DFT results

| crystal | space group | case | theory | remark | result |
|---|---|---|---|---|---|
| NbTiH4 | R-3m, No. 166 | - | r²SCAN | - | average DOS within approximately ±0.4 eV of the Fermi level 0.372 states/eV per atom |
| Ge2BiSbSe5 | Cm | - | MACE-MPA-0 (machine-learned potential) | - | heat of formation -0.25 eV atom⁻¹ |
| AgCo | P-6m2, No. 187 | (11-20) surface, d_slab = 4.1 Å | RPBE | - | net spin moment 0.93 Bohr magnetons per atom |
| C15 V2Zr | Fd-3m, No. 227 | - | r²SCAN | - | average DOS within approximately ±0.4 eV of the Fermi level 1.893 states/eV per atom |
| CdHgZnS3 | Imm2 | (010) surface, 5.9 Å film | PBE0@PBE | - | CBM depth below vacuum 3.52 eV |
| In4Se3S | Cm, No. 8 | - | MACE-MPA-0+D3(BJ) (machine-learned potential) | without LO-TO splitting | ω_max(Γ) 269 1/cm |
| PbSn4Se5 | I4/mmm | (100) surface, 6.3 Å film | LDA | - | work function φ 4.42 eV |
| Li2TaNbO6 | R3 | Hg substituting for Li (site 2 of 2), 1 in 8 | PBEsol | - | substitution energy E_sub 5.66 eV |
| Ni2Ge | P63/mmc, No. 194 | Cd dopant on a Ge site, doped with 25% cadmium | LDA | - | average DOS within approximately ±0.4 eV of the Fermi level 0.647 states/eV per atom |
| MoTiN | I-4m2, No. 119 | (100) surface, d_slab = 4.2 Å | PBE | - | surface energy per unit area 1.72 J/m^2 |
| Ga2In3AsSb4 | R3m, No. 160 | - | PET-OMat-S (machine-learned potential) | - | Hill-averaged shear modulus G_H 21.43 GPa; modulus of elasticity (Hill average) 54.65 GPa; elastic modulus C11 72.38 GPa; elastic modulus C12 27.07 GPa; elastic modulus C13 20.88 GPa; elastic modulus C33 82.02 GPa |
| Ge5SiN8 | F-43m, No. 216 | - | LDA | - | calculated largest gap near E_F 1.855 eV; calculated energy gap between occupied and unoccupied states 1.855 eV |